Calculated properties

- reduced-density amorphous InGaZnO$_4$ (ρ = 5.24 g cm⁻³), O atom (bonded to 2 Ga and 1 Zn at 1.84 to 2.04 Å), melt-quench model no. 5, without defects: LAK on r2SCAN geometries (remark: such values missed their lab check; a learned potential made the glass; the sign means little, as η is near 1) ¹⁷O QCC (C_Q) 5.24 MHz